First-principles data

r2SCAN run on orthorhombic Ge9Y2 (#59) finished: formation energy = -0.26 eV/atom